baddeleyite (ZrO2), Fe-on-Zr substitution; r2SCAN; unpaired electrons (charge +2): 4; unpaired electrons (charge +1): 3; unpaired electrons (charge 0): 4; unpaired electrons (charge -1): 5; unpaired electrons (charge -2): 4; local moment on the Fe atom (charge +2, in its PAW sphere): 2.56 μB
Co_Ni at the Σ5 (310)[001] STGB of CsCl-type NiAl, one solute per 0.78 nm² of boundary area; RPBE (remark: not checked against measurements); Rice-Wang change in the work of separation per solute atom (negative if embrittling) (solute at its most stable site on either fracture surface): 0.05 eV